Computed values

Task: estimate the DFT-LDA result for InB3P4 in P-43m (remark: doubtful: it includes the strain energy of another functional's geometry).
Answer: enthalpy of mixing ΔH_mix from the F-43m end members InP and BP 400.1 meV/atom

Task: estimate the GGA-PBEsol result for B1 In1 P2 in P-4m2 (remark: doubtful: the cell and its end members may not have kept one structure).
Answer: enthalpy of mixing ΔH_mix from the F-43m end members InP and BP 372.2 meV/atom